Compound  Case  Functional  Remark  Result
AlN(10-10) with coadsorbed NH2 and H, one on each first-layer Al and N atom, respectively  Cl atom (bonded to B) of intact adsorbed BCl3, θ = 1.08 nm⁻²  r2SCAN ΔSCF on r2SCAN+rVV10 geometries  not checked against measurements  EB(Cl 2p3/2) − EB(Cl 2p3/2, Cl bonded to B in BCl3 gas) -3.62 eV; initial-state contribution to the Cl 2p3/2 core-level shift relative to Cl bonded to B in gas-phase BCl3 -2.48 eV; final-state component ΔE_final of the Cl 2p3/2 shift from Cl bonded to B in BCl3 gas -1.14 eV
gas-phase addition MoO2(acac)2 + BH3 → MoH(O)(BH2O)(acac)2  acac: acetylacetonate  ωB97X-D3(BJ)  -  Hirshfeld charge of the molybdenum atom in the product 0.88 e; Hirshfeld charge of the boron atom in the product 0.15 e
β-phase Si3N4(0001) at coverages of 6.0 NH2 nm⁻² and 6.0 NH nm⁻²  reaction N-H* + N-AlMe(OiPr)* → (N)2Al(OiPr)* + CH4 (later ligand exchange; following N-H* + AlMe2(OiPr) → N-AlMe(OiPr)* + CH4; the grafted Al is bonded to one N and two NH2 of the surface), 1.50 nm² surface cell  HSE06-D3(BJ)//r2SCAN+rVV10 with a ωB97M-V cluster correction  not checked against measurements; other bonds change too  reaction energy to the separated products 0.00 eV; ΔE to the adsorbed products (before desorption) -0.16 eV; energy change on desorption of the product molecule (adsorbed → gas) 0.16 eV
gallium zinc oxide (amorphous, 1 Ga per 2 Zn)  Zn atom (bonded to 4 O; 2.66 Å from the defect) at an O vacancy (charge +2; the missing O was bonded to 3 Zn; nearest metals Zn at 2.1 Å, Zn at 2.7 Å, Zn at 2.7 Å, Ga at 3.2 Å and Zn at 3.3 Å)  r²SCAN  not checked against measurements; a learned potential made the glass; includes a lasting rearrangement of the glass; without the cell's charged background, about 0.2 eV higher per unit of positive charge; with the core hole its sign may differ  Zn 1s XPS binding energy shift (initial-state approximation) referenced to the mean of all Zn sites in the defect-free film 0.62 eV; defect-induced initial-state shift in the Zn 1s binding energy of the same atom 0.03 eV
missing nitrogen atom near the interface of Al0.5Ga0.5N coherently grown on GaN(0001)  3.6 Å deep in GaN from interface 2, the N-polar (000-1) face of GaN in contact with Al0.5Ga0.5N, 4-fold Ga coordinated  HSE  one site in one model; this method missed its lab check  effective correlation energy U (negative for negative-U behavior), charge state +2 -0.12 eV; effective correlation energy U (negative for negative-U behavior), charge state +1 2.68 eV; effective correlation energy U (negative for negative-U behavior), charge state 0 0.06 eV
C-substituted BP (F-43m, B-site dopant fraction 3.12%, dopant concentration 1.3×10²¹ cm⁻³)  neutral dopants arranged periodically, fixed undoped r2SCAN cell, without spin-orbit interaction  LAK on r2SCAN geometries  not checked against measurements  Fermi level relative to the conduction band minimum in the rigid-band model of the undoped host with the same number of electrons 0.296 eV; DOS at the Fermi level in the rigid-band approximation (undoped host, same electron density) 6.9e+21 per eV per cm³
gaseous SiFI2  name: fluorodiiodosilyl radical  G0W0@ωB97X-D3(BJ)//ωB97X-D3(BJ)  not checked against measurements  negative of the energy of occupied level 13 relative to vacuum, counted from the highest, degenerate levels grouped 22.2 eV; negative of the energy of occupied level 14 relative to vacuum, counted from the highest, degenerate levels grouped 37.5 eV
beta-Ga2O3  H_i-Ca_Ga associate, global-minimum configuration found for each charge state  DD-r2SCAN  not checked against measurements  lowest eigenvalue of the elastic dipole tensor in charge state 0 (positive for lattice expansion) 10.6 eV; middle principal value of the elastic dipole tensor Pij at q = 0 (positive = expands the crystal) 18.2 eV; maximum eigenvalue of the elastic dipole tensor Pij for q = 0 (positive = expansive) 18.9 eV